Computed values

compound; system; theory; remark; result
reactant complex of the gas-phase reaction Mo(MeCp)(CO)(NO) + B(OH)(OSiH3)2 → MoH(OB(OSiH3)2)(MeCp)(CO)(NO); "singlet; second reactant: a molecular model of boron's hydroxyl; surface modeled: silica"; ωB97X-D3(BJ); -; "H-O distance (bond that the reaction breaks) 0.96 Å; H-O Mayer bond order (bond that the reaction breaks) 0.90; Mo-H distance (bond that the reaction forms) 5.06 Å; Mo-H Mayer bond order (bond that the reaction forms) 0.00; Mo-O distance (bond that the reaction forms) 4.20 Å; Mo-O Mayer bond order (bond that the reaction forms) 0.00"
transition state of the gas-phase reaction CoCp(CO) + Si(OH)(NH2)3 → CoH(OSi(NH2)3)Cp(CO); "triplet path; second reactant: a molecular model of a silanol on nitride; surface modeled: silicon nitride"; ωB97X-D3(BJ); -; "H-O distance (breaking bond) 1.76 Å; H-O Mayer bond order (breaking bond) 0.08; Co-H distance (forming bond) 1.45 Å; Co-H Mayer bond order (forming bond) 0.71; Co-O distance (forming bond) 2.10 Å; Co-O Mayer bond order (forming bond) 0.50"
gas-phase reaction CH3CH2OH + cyclo[NHSiH2NHSiH2] → CH3CH2OSiH2NHSiH2NH2; "second reactant: a molecular model of a silazane ring of two Si; surface modeled: silicon nitride"; ωB97X-D3(BJ); -; "H-O distance (reacting bond in the first reactant) 0.96 Å; H-O Mayer bond order (reacting bond in the first reactant) 0.98"
transition state of the gas-phase reaction MoO2Br2 + HOSiH2OSiH2OH → MoO(OSiH2OSiH2OH)(OH)Br2; "singlet path; path: proton relay through the neighboring OH; second reactant: a molecular model of a pair of neighbouring silanols; surface modeled: silica"; ωB97X-D3(BJ); -; "H-O distance (shorter breaking bond) 1.11 Å; H-O Mayer bond order (shorter breaking bond) 0.64; H-O distance (longer breaking bond) 1.67 Å; H-O Mayer bond order (longer breaking bond) 0.11; Mo-O distance (forming bond) 2.01 Å; Mo-O Mayer bond order (forming bond) 0.61"
the reactant complex of the gas-phase reaction CoCp(CO) + C6H5OH → CoH(OC6H5)Cp(CO); "triplet; second reactant: a molecular model of a phenolic hydroxyl; surface modeled: an oxidised carbon mask, or a resist"; ωB97X-D3(BJ); -; "H-O distance (bond that the reaction breaks) 0.97 Å; H-O Mayer bond order (bond that the reaction breaks) 0.93; Co-H distance (bond that the reaction forms) 2.60 Å; Co-H Mayer bond order (bond that the reaction forms) 0.00; Co-O distance (bond that the reaction forms) 2.31 Å; Co-O Mayer bond order (bond that the reaction forms) 0.15"
prereaction complex for the addition MoO2I2(g) + H2O(g) → MoO(OH)2I2(g); spin multiplicity 1; ωB97X-D3(BJ); -; "H-O distance (bond that the reaction breaks) 0.97 Å; H-O Mayer bond order (bond that the reaction breaks) 0.95; Mo-O distance (bond that the reaction forms) 2.39 Å; Mo-O Mayer bond order (bond that the reaction forms) 0.25; H-O distance (bond that the reaction forms) 3.53 Å; H-O Mayer bond order (bond that the reaction forms) 0.00"
gas-phase reaction CH3CH2OH + Si(O)(OSiH3)2 → Si(OH)(OSiH3)2(OCH2CH3); "second reactant: a molecular model of a silanone, which is an Si=O; surface modeled: silica"; ωB97X-D3(BJ); -; "H-O distance (broken bond, in the product) 2.74 Å; H-O Mayer bond order (broken bond, in the product) 0.00; H-O distance (new bond in the product) 0.96 Å; H-O Mayer bond order (new bond in the product) 0.93; Si-O distance (new bond in the product) 1.63 Å; Si-O Mayer bond order (new bond in the product) 1.24"
the reactant complex of the gas-phase reaction CH3C(O)OH + SiCl(OSiH3)3 → HCl + Si(OSiH3)3(OC(O)(CH3)); "singlet; second reactant: a molecular model of a chloride; surface modeled: silica"; ωB97X-D3(BJ); -; "H-O distance (bond that the reaction breaks) 0.98 Å; H-O Mayer bond order (bond that the reaction breaks) 0.94; Si-Cl distance (bond that the reaction breaks) 2.04 Å; Si-Cl Mayer bond order (bond that the reaction breaks) 1.21; H-Cl distance (bond that the reaction forms) 4.57 Å; H-Cl Mayer bond order (bond that the reaction forms) 0.00"
gas-phase reaction CH3C(O)OH + cyclo[NHSiH2NHSiH2] → CH3C(O)OSiH2NHSiH2NH2; "second reactant: a molecular model of a silazane ring of two Si; surface modeled: silicon nitride"; ωB97X-D3(BJ); -; "H-O distance (broken bond, in the product) 2.38 Å; H-O Mayer bond order (broken bond, in the product) 0.00; H-N distance (new bond in the product) 1.01 Å; H-N Mayer bond order (new bond in the product) 0.95; Si-O distance (new bond in the product) 1.71 Å; Si-O Mayer bond order (new bond in the product) 1.00"
gas-phase Si(OCH3)3(CH2CH2CH3)···SiH3NHSiH3 reactant complex leading to Si(OCH3)2(N(SiH3)2)(CH2CH2CH3) + CH3OH; "singlet; second reactant: a molecular model of an imide bridge; surface modeled: silicon nitride"; ωB97X-D3(BJ); -; "H-O distance (bond that the reaction forms) 2.05 Å; H-O Mayer bond order (bond that the reaction forms) 0.00"
the transition state of the gas-phase reaction Si(OCH3)3(CH2CH2CH3) + C6H5OH → Si(OCH3)2(OC6H5)(CH2CH2CH3) + CH3OH; "singlet path; second reactant: a molecular model of a phenolic hydroxyl; surface modeled: an oxidised carbon mask, or a resist"; ωB97X-D3(BJ); -; "H-O distance (forming bond) 1.05 Å; H-O Mayer bond order (forming bond) 0.70"
reactant complex of the gas-phase reaction CH3CH2OH + Si(OH)3(Si(OH)3) → SiH(OH)3 + Si(OH)3(OCH2CH3); "singlet; second reactant: a molecular model of an oxygen vacancy, which is an Si-Si bond; surface modeled: silica"; ωB97X-D3(BJ); -; "H-O distance (bond that the reaction breaks) 0.97 Å; H-O Mayer bond order (bond that the reaction breaks) 0.94; Si-Si distance (bond that the reaction breaks) 2.33 Å; Si-Si Mayer bond order (bond that the reaction breaks) 0.88; H-Si distance (bond that the reaction forms) 3.04 Å; H-Si Mayer bond order (bond that the reaction forms) 0.00"
reactant complex of the gas-phase reaction Al(CH3CH(CH3)O)(CH3)2 + Si(OH)2(OSiH3)2 → Al(OSi(OH)(OSiH3)2)(CH3)2 + CH3CH(CH3)OH; "singlet; second reactant: a molecular model of a geminal silanol; surface modeled: silica"; ωB97X-D3(BJ); -; "H-O distance (bond that the reaction forms) 1.64 Å; H-O Mayer bond order (bond that the reaction forms) 0.14"
gas-phase reaction MoOCl4 + SiH3OH → Mo(OSiH3)(OH)Cl4; "second reactant: a molecular model of a lone silanol, in its smallest model; surface modeled: silica"; ωB97X-D3(BJ); -; "H-O distance (broken bond, in the product) 4.10 Å; H-O Mayer bond order (broken bond, in the product) 0.00; Mo-O distance (new bond in the product) 1.80 Å; Mo-O Mayer bond order (new bond in the product) 1.16; H-O distance (new bond in the product) 0.97 Å; H-O Mayer bond order (new bond in the product) 0.92"
transition state of the gas-phase reaction MoOCl4 + SiF(OH)(OSiH3)2 → Mo(OSiF(OSiH3)2)(OH)Cl4; "singlet path; second reactant: a molecular model of a silanol beside a fluoride; surface modeled: silica"; ωB97X-V; -; "H-O distance (breaking bond) 1.35 Å; H-O Mayer bond order (breaking bond) 0.27; Mo-O distance (forming bond) 2.08 Å; Mo-O Mayer bond order (forming bond) 0.57; H-O distance (forming bond) 1.12 Å; H-O Mayer bond order (forming bond) 0.61"
reactant complex of the gas-phase reaction CoCp(CO) + SiF(OH)(OSiH3)2 → CoH(OSiF(OSiH3)2)Cp(CO); "triplet; second reactant: a molecular model of a silanol beside a fluoride; surface modeled: silica"; ωB97X-D3(BJ); -; "H-O distance (bond that the reaction breaks) 0.96 Å; H-O Mayer bond order (bond that the reaction breaks) 0.92; Co-H distance (bond that the reaction forms) 2.78 Å; Co-H Mayer bond order (bond that the reaction forms) 0.00; Co-O distance (bond that the reaction forms) 2.42 Å; Co-O Mayer bond order (bond that the reaction forms) 0.12"
transition state of the gas-phase reaction Mo(MeCp)(CO)(NO) + HOSiH2OSiH2OH → MoH(OSiH2OSiH2OH)(MeCp)(CO)(NO); "singlet path; second reactant: a molecular model of a pair of neighbouring silanols; surface modeled: silica"; ωB97X-D3(BJ); -; "H-O distance (breaking bond) 1.38 Å; H-O Mayer bond order (breaking bond) 0.27; Mo-H distance (forming bond) 1.75 Å; Mo-H Mayer bond order (forming bond) 0.45; Mo-O distance (forming bond) 2.14 Å; Mo-O Mayer bond order (forming bond) 0.47"
prereaction complex for the addition MoO2I2(g) + CH3OH(g) → MoO(CH3O)(OH)I2(g); spin multiplicity 1; ωB97X-D3(BJ); -; "H-O distance (bond that the reaction breaks) 0.97 Å; H-O Mayer bond order (bond that the reaction breaks) 0.94; Mo-O distance (bond that the reaction forms) 2.40 Å; Mo-O Mayer bond order (bond that the reaction forms) 0.25; H-O distance (bond that the reaction forms) 3.25 Å; H-O Mayer bond order (bond that the reaction forms) 0.00"
exit-channel complex of the gas-phase H2O + Si(OCH3)(OSiH3)3 → Si(OH)(OSiH3)3 + CH3OH reaction; "singlet; second reactant: a molecular model of a methoxy group; surface modeled: silica"; ωB97X-D3(BJ); -; "H-O distance (bond that the reaction breaks) 1.90 Å; H-O Mayer bond order (bond that the reaction breaks) 0.06; C-O distance (bond that the reaction breaks) 3.60 Å; C-O Mayer bond order (bond that the reaction breaks) 0.00; H-O distance (bond that the reaction forms) 0.98 Å; H-O Mayer bond order (bond that the reaction forms) 0.89"
transition state of the gas-phase reaction Ru(cymene) + Si(OH)(NH2)3 → RuH(OSi(NH2)3)(cymene); "triplet path; second reactant: a molecular model of a silanol on nitride; surface modeled: silicon nitride; cymene: p-cymene"; ωB97X-D3(BJ); another of the model's groups binds in the highest saddle, which may lie too low; "H-O distance (breaking bond) 1.65 Å; H-O Mayer bond order (breaking bond) 0.15; Ru-H distance (forming bond) 1.62 Å; Ru-H Mayer bond order (forming bond) 0.75; Ru-O distance (forming bond) 2.63 Å; Ru-O Mayer bond order (forming bond) 0.25"
reactant complex of the gas-phase protolysis Ni(acac)2 + HCl → Ni(acac)Cl + Hacac; "triplet; Hacac: acetylacetone (enol), acac: acetylacetonate"; ωB97X-D3(BJ); -; "H-O distance (bond that the reaction forms) 1.74 Å; H-O Mayer bond order (bond that the reaction forms) 0.07"
the transition state of the gas-phase reaction CH3CH2OH + Si(NH2)(OSiH3)3 → NH3 + Si(OSiH3)3(OCH2CH3); "singlet path; second reactant: a molecular model of an amino group on oxide; surface modeled: silicon oxynitride"; ωB97X-D3(BJ); -; "H-O distance (breaking bond) 1.23 Å; H-O Mayer bond order (breaking bond) 0.41; Si-N distance (breaking bond) 1.85 Å; Si-N Mayer bond order (breaking bond) 0.93; H-N distance (forming bond) 1.26 Å; H-N Mayer bond order (forming bond) 0.49"
transition state of the gas-phase reaction Mo(MeCp)(CO)(NO) + Si(OH)(NH2)3 → MoH(OSi(NH2)3)(MeCp)(CO)(NO); "singlet path; second reactant: a molecular model of a silanol on nitride; surface modeled: silicon nitride"; ωB97X-D3(BJ); -; "H-O distance (breaking bond) 1.40 Å; H-O Mayer bond order (breaking bond) 0.26; Mo-H distance (forming bond) 1.74 Å; Mo-H Mayer bond order (forming bond) 0.46; Mo-O distance (forming bond) 2.13 Å; Mo-O Mayer bond order (forming bond) 0.48"
gas-phase reaction Mo(CO)5 + Si(OH)(NH2)3 → MoH(OSi(NH2)3)(CO)5; "second reactant: a molecular model of a silanol on nitride; surface modeled: silicon nitride"; ωB97X-D3(BJ); the product's new H bridges the metal and a ligand's carbon; "H-O distance (broken bond, in the product) 2.61 Å; H-O Mayer bond order (broken bond, in the product) 0.02; Mo-H distance (new bond in the product) 1.80 Å; Mo-H Mayer bond order (new bond in the product) 0.51; Mo-O distance (new bond in the product) 2.06 Å; Mo-O Mayer bond order (new bond in the product) 0.63"
product complex of the gas-phase reaction Si(OCH3)3(CH2CH2CH3) + Si(OH)(NH2)3 → Si(NH2)3(OSi(OCH3)2(CH2CH2CH3)) + CH3OH; "singlet; second reactant: a molecular model of a silanol on nitride; surface modeled: silicon nitride"; ωB97X-D3(BJ); -; "H-O distance (bond that the reaction forms) 0.98 Å; H-O Mayer bond order (bond that the reaction forms) 0.91"